Si₂CGe [P-4m2] by GGA-PBEsol → minimum optical phonon frequency ω_min at the Γ point (imaginary modes negative) 137.7 1/cm
MgSc₂GeO₆ [P2₁/c], under an applied pressure of 5 GPa by r²SCAN → minimum optical phonon frequency ω_min at the Γ point (imaginary modes negative) 116.0 1/cm, average ε_∞ 4.220, orientationally averaged refractive index in the long-wavelength limit 2.054
In₅TlBi₆ [P-4m2] by PET-MAD-S 1.6 (machine-learned potential) → minimum optical phonon frequency ω_min at the Γ point (imaginary modes negative) 22.49 1/cm
tetrataenite (NiFe) by LDA → minimum optical phonon frequency ω_min at the Γ point (imaginary modes negative) 213.9 1/cm
Cs₂CuGaI₆ [Fm-3m] by PET-MAD-S 1.6 (machine-learned potential) → minimum optical phonon frequency ω_min at the Γ point (imaginary modes negative) -26.12 1/cm
ordered GaP₀.₆As₀.₄ [R3m] by GFN1-xTB (tight binding) → minimum optical phonon frequency ω_min at the Γ point (imaginary modes negative) 42.20 1/cm
As₂Sr₂CaCu₂O₈ [I4/mmm] by PBE+D3(BJ) → minimum optical phonon frequency ω_min at the Γ point (imaginary modes negative) -330.2 1/cm
Zr₂TiVSi₄ [Pmm2] by MACE-MPA-0 (machine-learned potential) → minimum optical phonon frequency ω_min at the Γ point (imaginary modes negative) 60.33 1/cm